Relaxed structures from a DFT study of atomic O adsorbed on Si-terminated NiSi2(111) precovered with 7.8 CO per nm²

They can include metastable forms and reference structures, such as a clean host or a free molecule. Learned potentials proposed many of the starting structures, and made any amorphous part.

A slab (C9Ni36O10Si72), relaxed in rev-vdW-DF2 with the first 54 atoms held:
127
Lattice="11.5344 0 0 -5.7672 9.9891 0 0 0 27.5" pbc="T T F"
Si 0 2.22 6
Si 3.845 2.22 6
Si 7.69 2.22 6
Si -1.922 5.55 6
Si 1.922 5.55 6
Si 5.767 5.55 6
Si -3.845 8.879 6
Si 0 8.879 6
Si 3.845 8.879 6
Ni 1.922 1.11 6.785
Ni 5.767 1.11 6.785
Ni 9.612 1.11 6.785
Ni 0 4.44 6.785
Ni 3.845 4.44 6.785
Ni 7.69 4.44 6.785
Ni -1.922 7.769 6.785
Ni 1.922 7.769 6.785
Ni 5.767 7.769 6.785
Si 0 0 7.57
Si 3.845 0 7.57
Si 7.69 0 7.57
Si -1.922 3.33 7.57
Si 1.922 3.33 7.57
Si 5.767 3.33 7.57
Si -3.845 6.659 7.57
Si 0 6.659 7.57
Si 3.845 6.659 7.57
Si 1.922 1.11 9.139
Si 5.767 1.11 9.139
Si 9.612 1.11 9.139
Si 0 4.44 9.139
Si 3.845 4.44 9.139
Si 7.69 4.44 9.139
Si -1.922 7.769 9.139
Si 1.922 7.769 9.139
Si 5.767 7.769 9.139
Ni 0 0 9.924
Ni 3.845 0 9.924
Ni 7.69 0 9.924
Ni -1.922 3.33 9.924
Ni 1.922 3.33 9.924
Ni 5.767 3.33 9.924
Ni -3.845 6.659 9.924
Ni 0 6.659 9.924
Ni 3.845 6.659 9.924
Si 0 2.22 10.709
Si 3.845 2.22 10.709
Si 7.69 2.22 10.709
Si -1.922 5.55 10.709
Si 1.922 5.55 10.709
Si 5.767 5.55 10.709
Si -3.845 8.879 10.709
Si 0 8.879 10.709
Si 3.845 8.879 10.709
Si -1.864 3.317 12.286
Si 1.964 3.315 12.271
Si 5.798 3.33 12.282
Si 0.036 6.639 12.271
Si 3.874 6.637 12.277
Si -3.823 6.671 12.297
Si -5.748 9.961 12.288
Si -1.9 9.986 12.292
Si 1.942 9.97 12.28
Ni 7.739 2.219 13.018
Ni 1.959 5.531 13.05
Ni -1.895 5.552 13.036
Ni 0.066 2.183 13.081
Ni 3.876 2.228 13.063
Ni 5.794 5.544 13.075
Ni 0.027 8.844 13.055
Ni -3.827 8.896 13.105
Ni 3.848 8.851 13.058
Si 5.802 1.094 13.787
Si 9.653 1.083 13.83
Si 0.033 4.426 13.811
Si 7.72 4.443 13.849
Si 2.004 1.124 13.945
Si 3.88 4.437 13.915
Si 1.937 7.731 13.903
Si -1.893 7.769 13.86
Si 5.769 7.754 13.856
Si 7.748 2.203 15.311
Si 0.058 2.13 15.446
Si -1.869 5.541 15.394
Si 1.97 5.501 15.434
Si 0.082 8.878 15.445
Si 3.744 8.859 15.446
Si 3.963 2.244 15.47
Si 5.82 5.453 15.493
Si -3.862 8.901 15.472
Ni 5.87 1.102 16.06
Ni 0.026 4.378 16.101
Ni 5.765 7.737 16.134
Ni 9.649 1.09 16.159
Ni 7.788 4.408 16.181
Ni -1.914 7.777 16.16
Ni 3.885 4.422 16.3
Ni 1.886 7.679 16.297
Ni 2.029 1.13 16.381
Si -1.85 3.297 16.848
Si 1.926 3.371 16.901
Si -3.823 6.633 16.853
Si -0.028 6.565 16.857
Si 3.876 6.652 16.92
Si 5.667 9.875 16.948
Si -1.763 9.987 16.886
Si 7.783 0.691 17.428
Si 6.512 2.964 17.432
C 4.725 3.545 17.882
C 1.626 8.83 17.905
C 1.181 0.699 18.125
O 7.359 1.946 18.516
C 4.227 0.025 18.724
C -1.692 3.231 18.698
C -0.38 6.536 18.701
C 7.461 6.795 18.665
C 1.919 3.78 18.762
C 4.002 6.738 18.752
O 4.182 3.221 18.923
O 1.116 8.526 18.962
O 1.362 0.923 19.278
O -0.816 6.331 19.749
O -1.498 3.267 19.832
O 1.634 4.263 19.768
O 7.364 6.908 19.813
O 4.313 0.05 19.87
O 4.074 6.762 19.905

A slab (C9Ni36O10Si72), relaxed in rev-vdW-DF2 with the first 54 atoms held:
127
Lattice="11.5344 0 0 -5.7672 9.9891 0 0 0 27.5" pbc="T T F"
Si 0 2.22 6
Si 3.845 2.22 6
Si 7.69 2.22 6
Si -1.922 5.55 6
Si 1.922 5.55 6
Si 5.767 5.55 6
Si -3.845 8.879 6
Si 0 8.879 6
Si 3.845 8.879 6
Ni 1.922 1.11 6.785
Ni 5.767 1.11 6.785
Ni 9.612 1.11 6.785
Ni 0 4.44 6.785
Ni 3.845 4.44 6.785
Ni 7.69 4.44 6.785
Ni -1.922 7.769 6.785
Ni 1.922 7.769 6.785
Ni 5.767 7.769 6.785
Si 0 0 7.57
Si 3.845 0 7.57
Si 7.69 0 7.57
Si -1.922 3.33 7.57
Si 1.922 3.33 7.57
Si 5.767 3.33 7.57
Si -3.845 6.659 7.57
Si 0 6.659 7.57
Si 3.845 6.659 7.57
Si 1.922 1.11 9.139
Si 5.767 1.11 9.139
Si 9.612 1.11 9.139
Si 0 4.44 9.139
Si 3.845 4.44 9.139
Si 7.69 4.44 9.139
Si -1.922 7.769 9.139
Si 1.922 7.769 9.139
Si 5.767 7.769 9.139
Ni 0 0 9.924
Ni 3.845 0 9.924
Ni 7.69 0 9.924
Ni -1.922 3.33 9.924
Ni 1.922 3.33 9.924
Ni 5.767 3.33 9.924
Ni -3.845 6.659 9.924
Ni 0 6.659 9.924
Ni 3.845 6.659 9.924
Si 0 2.22 10.709
Si 3.845 2.22 10.709
Si 7.69 2.22 10.709
Si -1.922 5.55 10.709
Si 1.922 5.55 10.709
Si 5.767 5.55 10.709
Si -3.845 8.879 10.709
Si 0 8.879 10.709
Si 3.845 8.879 10.709
Si -1.864 3.317 12.286
Si 1.963 3.316 12.271
Si 5.798 3.329 12.282
Si 0.036 6.639 12.271
Si 3.875 6.637 12.277
Si -3.823 6.671 12.297
Si -5.748 9.961 12.288
Si -1.9 9.986 12.293
Si 1.942 9.968 12.281
Ni 7.738 2.218 13.018
Ni 1.96 5.532 13.05
Ni -1.895 5.551 13.036
Ni 0.066 2.183 13.081
Ni 3.876 2.229 13.064
Ni 5.795 5.544 13.075
Ni 0.025 8.844 13.055
Ni -3.828 8.896 13.104
Ni 3.848 8.851 13.059
Si 5.801 1.094 13.788
Si 9.653 1.083 13.83
Si 0.034 4.426 13.811
Si 7.72 4.442 13.848
Si 2.003 1.124 13.944
Si 3.88 4.438 13.915
Si 1.936 7.732 13.902
Si -1.894 7.768 13.861
Si 5.77 7.754 13.857
Si 7.747 2.2 15.311
Si 0.057 2.13 15.445
Si -1.87 5.54 15.395
Si 1.969 5.502 15.433
Si 0.078 8.876 15.444
Si 3.744 8.857 15.447
Si 3.962 2.247 15.472
Si 5.823 5.453 15.493
Si -3.862 8.904 15.473
Ni 5.866 1.101 16.061
Ni 0.027 4.378 16.101
Ni 5.766 7.736 16.136
Ni 9.65 1.088 16.159
Ni 7.79 4.403 16.179
Ni -1.916 7.776 16.161
Ni 3.887 4.426 16.301
Ni 1.882 7.68 16.294
Ni 2.029 1.133 16.38
Si -1.848 3.295 16.848
Si 1.928 3.373 16.9
Si -3.822 6.63 16.854
Si -0.029 6.562 16.858
Si 3.875 6.655 16.92
Si -1.764 9.986 16.888
Si 5.669 9.873 16.951
Si 7.786 0.691 17.43
Si 6.51 2.962 17.433
C 4.726 3.547 17.882
C 1.604 8.835 17.894
C 1.174 0.717 18.123
O 7.358 1.945 18.517
C 4.207 0.023 18.729
C -1.684 3.237 18.697
C -0.371 6.556 18.707
C 7.446 6.747 18.668
C 1.944 3.789 18.765
C 3.984 6.766 18.752
O 4.182 3.224 18.924
O 1.066 8.54 18.941
O 1.343 0.964 19.274
O -1.489 3.277 19.831
O 1.661 4.303 19.756
O -0.812 6.346 19.753
O 7.339 6.83 19.817
O 4.268 0.054 19.877
O 4.046 6.808 19.905

A slab (C9Ni36O10Si72), relaxed in rev-vdW-DF2 with the first 54 atoms held:
127
Lattice="11.5344 0 0 -5.7672 9.9891 0 0 0 27.5" pbc="T T F"
Si 0 2.22 6
Si 3.845 2.22 6
Si 7.69 2.22 6
Si -1.922 5.55 6
Si 1.922 5.55 6
Si 5.767 5.55 6
Si -3.845 8.879 6
Si 0 8.879 6
Si 3.845 8.879 6
Ni 1.922 1.11 6.785
Ni 5.767 1.11 6.785
Ni 9.612 1.11 6.785
Ni 0 4.44 6.785
Ni 3.845 4.44 6.785
Ni 7.69 4.44 6.785
Ni -1.922 7.769 6.785
Ni 1.922 7.769 6.785
Ni 5.767 7.769 6.785
Si 0 0 7.57
Si 3.845 0 7.57
Si 7.69 0 7.57
Si -1.922 3.33 7.57
Si 1.922 3.33 7.57
Si 5.767 3.33 7.57
Si -3.845 6.659 7.57
Si 0 6.659 7.57
Si 3.845 6.659 7.57
Si 1.922 1.11 9.139
Si 5.767 1.11 9.139
Si 9.612 1.11 9.139
Si 0 4.44 9.139
Si 3.845 4.44 9.139
Si 7.69 4.44 9.139
Si -1.922 7.769 9.139
Si 1.922 7.769 9.139
Si 5.767 7.769 9.139
Ni 0 0 9.924
Ni 3.845 0 9.924
Ni 7.69 0 9.924
Ni -1.922 3.33 9.924
Ni 1.922 3.33 9.924
Ni 5.767 3.33 9.924
Ni -3.845 6.659 9.924
Ni 0 6.659 9.924
Ni 3.845 6.659 9.924
Si 0 2.22 10.709
Si 3.845 2.22 10.709
Si 7.69 2.22 10.709
Si -1.922 5.55 10.709
Si 1.922 5.55 10.709
Si 5.767 5.55 10.709
Si -3.845 8.879 10.709
Si 0 8.879 10.709
Si 3.845 8.879 10.709
Si 1.952 3.287 12.299
Si 5.772 3.291 12.296
Si 9.61 3.297 12.285
Si 0.033 6.636 12.278
Si 3.867 6.647 12.267
Si -3.831 6.67 12.281
Si -5.747 9.982 12.271
Si -1.873 9.972 12.287
Si 1.947 9.971 12.277
Ni -1.92 5.537 13.009
Ni 1.96 5.53 13.041
Ni 5.783 5.527 13.018
Ni 3.866 8.864 13.043
Ni -0.002 2.193 13.053
Ni 7.686 2.183 13.1
Ni 0.048 8.846 13.069
Ni -3.812 8.912 13.076
Ni 3.872 2.164 13.151
Si 0.018 4.424 13.779
Si 3.859 4.42 13.844
Si 7.699 4.411 13.834
Si -1.894 7.762 13.82
Si 5.795 7.76 13.792
Si 1.896 1.128 13.949
Si 9.619 1.086 13.909
Si 1.974 7.737 13.886
Si 5.819 1.042 13.954
Si -1.902 5.528 15.3
Si 1.922 5.53 15.422
Si 5.791 5.559 15.355
Si -3.765 8.911 15.432
Si 3.889 8.867 15.421
Si 3.938 2.134 15.506
Si -0.043 2.239 15.457
Si 7.744 2.264 15.494
Si 0.107 8.711 15.459
Ni -0.014 4.45 16.052
Ni 3.88 4.384 16.145
Ni -1.893 7.717 16.146
Ni 5.842 7.77 16.081
Ni 7.704 4.483 16.171
Ni 5.856 1.001 16.349
Ni 9.638 1.082 16.278
Ni 2.058 7.671 16.267
Ni 1.906 1.137 16.385
Si -3.828 6.671 16.84
Si 1.892 3.406 16.867
Si 5.818 3.438 16.949
Si 3.992 6.612 16.858
Si -1.802 9.845 16.917
Si 2.005 9.895 16.925
Si 5.768 9.916 16.888
Si -1.938 4.085 17.423
Si -0.619 6.318 17.423
C 9.913 2.227 17.891
C 1.199 6.833 17.856
C 2.729 0.63 18.143
C 5.862 1.925 18.133
O -1.491 5.327 18.512
C 1.674 3.579 18.702
C 4.125 6.431 18.729
C -3.846 6.813 18.692
C 2.187 9.602 18.742
C 5.569 9.602 18.732
O 1.738 6.471 18.886
O 10.386 1.9 18.957
O 2.52 0.772 19.302
O 5.859 1.631 19.28
O 1.498 3.587 19.836
O 4.529 6.239 19.792
O -3.959 6.937 19.831
O 5.564 9.208 19.813
O 2.411 9.341 19.842

A slab (C9Ni36O10Si72), relaxed in rev-vdW-DF2 with the first 54 atoms held:
127
Lattice="11.5344 0 0 -5.7672 9.9891 0 0 0 27.5" pbc="T T F"
Si 0 2.22 6
Si 3.845 2.22 6
Si 7.69 2.22 6
Si -1.922 5.55 6
Si 1.922 5.55 6
Si 5.767 5.55 6
Si -3.845 8.879 6
Si 0 8.879 6
Si 3.845 8.879 6
Ni 1.922 1.11 6.785
Ni 5.767 1.11 6.785
Ni 9.612 1.11 6.785
Ni 0 4.44 6.785
Ni 3.845 4.44 6.785
Ni 7.69 4.44 6.785
Ni -1.922 7.769 6.785
Ni 1.922 7.769 6.785
Ni 5.767 7.769 6.785
Si 0 0 7.57
Si 3.845 0 7.57
Si 7.69 0 7.57
Si -1.922 3.33 7.57
Si 1.922 3.33 7.57
Si 5.767 3.33 7.57
Si -3.845 6.659 7.57
Si 0 6.659 7.57
Si 3.845 6.659 7.57
Si 1.922 1.11 9.139
Si 5.767 1.11 9.139
Si 9.612 1.11 9.139
Si 0 4.44 9.139
Si 3.845 4.44 9.139
Si 7.69 4.44 9.139
Si -1.922 7.769 9.139
Si 1.922 7.769 9.139
Si 5.767 7.769 9.139
Ni 0 0 9.924
Ni 3.845 0 9.924
Ni 7.69 0 9.924
Ni -1.922 3.33 9.924
Ni 1.922 3.33 9.924
Ni 5.767 3.33 9.924
Ni -3.845 6.659 9.924
Ni 0 6.659 9.924
Ni 3.845 6.659 9.924
Si 0 2.22 10.709
Si 3.845 2.22 10.709
Si 7.69 2.22 10.709
Si -1.922 5.55 10.709
Si 1.922 5.55 10.709
Si 5.767 5.55 10.709
Si -3.845 8.879 10.709
Si 0 8.879 10.709
Si 3.845 8.879 10.709
Si -1.885 3.304 12.273
Si 1.942 3.313 12.279
Si 5.785 3.333 12.28
Si 0.037 6.642 12.268
Si -3.838 6.652 12.281
Si 3.865 6.669 12.279
Si -5.72 9.953 12.289
Si -1.877 9.973 12.284
Si 1.989 9.956 12.283
Ni 3.865 2.222 13.024
Ni 7.725 2.196 13.005
Ni -1.905 5.539 13.038
Ni 1.953 5.539 13.032
Ni 0.066 8.849 13.031
Ni 0.022 2.179 13.084
Ni 5.758 5.564 13.087
Ni -3.79 8.857 13.059
Ni 3.911 8.867 13.167
Si 1.978 1.095 13.845
Si 5.789 1.089 13.766
Si 0.027 4.426 13.779
Si 7.692 4.428 13.757
Si -1.843 7.758 13.814
Si 9.632 1.098 13.915
Si 3.861 4.423 13.901
Si 1.978 7.747 13.918
Si 5.827 7.749 13.963
Si 7.761 2.187 15.315
Si 0.039 2.154 15.444
Si 3.951 2.224 15.416
Si -1.936 5.492 15.377
Si 1.938 5.525 15.404
Si -3.71 8.802 15.43
Si 0.17 8.878 15.434
Si 5.737 5.486 15.482
Si 3.934 8.894 15.555
Ni 5.83 1.085 16.035
Ni 0.01 4.407 16.049
Ni 7.645 4.375 16.025
Ni 2.018 1.066 16.135
Ni -1.776 7.726 16.095
Ni 3.787 4.379 16.291
Ni 2.034 7.726 16.31
Ni 9.642 1.179 16.377
Ni 5.942 7.735 16.364
Si 1.873 3.273 16.837
Si 0.06 6.597 16.828
Si -1.806 9.966 16.838
Si -1.937 3.474 16.913
Si -3.645 6.526 16.928
Si 3.868 6.543 16.949
Si -5.585 9.966 16.914
Si 7.612 0.723 17.428
Si 6.404 2.996 17.38
C 4.634 3.586 17.92
C 1.971 8.835 17.996
C 10.423 0.724 18.142
C 5.182 7.272 18.158
O 7.243 1.996 18.485
C 1.515 3.249 18.671
C -2.226 4.316 18.68
C -3.064 5.818 18.686
C 0.085 6.373 18.659
C -1.743 9.851 18.679
O 4.14 3.335 18.987
O 2.05 8.485 19.136
O 10.207 0.862 19.295
O 5.428 7.446 19.297
O -1.918 3.88 19.746
O 1.147 3.238 19.759
O 0.136 6.238 19.8
O -3.277 6.3 19.758
O -1.72 9.756 19.826

A slab (C9Ni36O9Si72), relaxed in rev-vdW-DF2 with the first 54 atoms held:
126
Lattice="11.5344 0 0 -5.7672 9.9891 0 0 0 27.5" pbc="T T F"
Si 0 2.22 6
Si 3.845 2.22 6
Si 7.69 2.22 6
Si -1.922 5.55 6
Si 1.922 5.55 6
Si 5.767 5.55 6
Si -3.845 8.879 6
Si 0 8.879 6
Si 3.845 8.879 6
Ni 1.922 1.11 6.785
Ni 5.767 1.11 6.785
Ni 9.612 1.11 6.785
Ni 0 4.44 6.785
Ni 3.845 4.44 6.785
Ni 7.69 4.44 6.785
Ni -1.922 7.769 6.785
Ni 1.922 7.769 6.785
Ni 5.767 7.769 6.785
Si 0 0 7.57
Si 3.845 0 7.57
Si 7.69 0 7.57
Si -1.922 3.33 7.57
Si 1.922 3.33 7.57
Si 5.767 3.33 7.57
Si -3.845 6.659 7.57
Si 0 6.659 7.57
Si 3.845 6.659 7.57
Si 1.922 1.11 9.139
Si 5.767 1.11 9.139
Si 9.612 1.11 9.139
Si 0 4.44 9.139
Si 3.845 4.44 9.139
Si 7.69 4.44 9.139
Si -1.922 7.769 9.139
Si 1.922 7.769 9.139
Si 5.767 7.769 9.139
Ni 0 0 9.924
Ni 3.845 0 9.924
Ni 7.69 0 9.924
Ni -1.922 3.33 9.924
Ni 1.922 3.33 9.924
Ni 5.767 3.33 9.924
Ni -3.845 6.659 9.924
Ni 0 6.659 9.924
Ni 3.845 6.659 9.924
Si 0 2.22 10.709
Si 3.845 2.22 10.709
Si 7.69 2.22 10.709
Si -1.922 5.55 10.709
Si 1.922 5.55 10.709
Si 5.767 5.55 10.709
Si -3.845 8.879 10.709
Si 0 8.879 10.709
Si 3.845 8.879 10.709
Si 0.037 0.017 12.279
Si 1.957 3.314 12.305
Si 5.779 3.295 12.288
Si 9.621 3.308 12.28
Si 0.026 6.644 12.273
Si -3.844 6.682 12.278
Si 3.863 6.658 12.267
Si -1.86 9.978 12.292
Si 1.975 9.966 12.262
Ni 5.772 5.538 13.009
Ni -1.932 5.553 13.009
Ni 3.897 8.875 13.049
Ni 0.013 2.227 13.066
Ni 3.876 2.177 13.137
Ni 7.708 2.171 13.066
Ni 1.944 5.56 13.076
Ni -3.807 8.918 13.084
Ni 0.083 8.856 13.077
Si -0.003 4.449 13.818
Si 3.862 4.432 13.84
Si 7.688 4.402 13.756
Si -1.881 7.781 13.787
Si 5.812 7.757 13.815
Si 1.906 1.134 13.945
Si 5.833 1.068 13.931
Si 9.643 1.094 13.91
Si 2.016 7.766 13.913
Si -2.031 5.554 15.307
Si 1.889 5.558 15.436
Si 5.794 5.574 15.351
Si 0.144 8.762 15.437
Si 3.954 8.867 15.44
Si 3.961 2.146 15.487
Si 7.762 2.203 15.457
Si -0.023 2.289 15.466
Si -3.745 8.913 15.452
Ni 7.623 4.383 16.037
Ni 3.824 4.409 16.14
Ni -0.076 4.516 16.119
Ni 5.908 7.746 16.115
Ni -1.859 7.754 16.087
Ni 5.874 0.985 16.336
Ni 9.702 1.089 16.291
Ni 1.936 1.174 16.362
Ni 2.112 7.713 16.374
Si 1.869 3.416 16.866
Si 5.762 3.441 16.912
Si -0.105 6.614 16.941
Si 4.037 6.6 16.902
Si -5.707 9.914 16.896
Si -1.805 9.856 16.928
Si 2.047 9.95 16.946
Si -3.732 6.581 16.993
Si -2.051 4.104 17.353
C 9.898 2.268 17.913
C 2.776 0.752 18.135
C 5.859 1.954 18.114
C 1.285 7.135 18.119
C -2.783 5.583 18.536
C 1.519 3.719 18.66
C 4.418 6.501 18.714
C 5.767 9.543 18.714
C 2.313 9.886 18.78
O 10.372 1.972 18.978
O 2.631 1.036 19.276
O 5.861 1.671 19.264
O 1.631 7.045 19.254
O -2.914 5.649 19.718
O 1.33 3.925 19.775
O 4.736 6.427 19.819
O 5.802 9.224 19.82
O 2.627 9.74 19.876
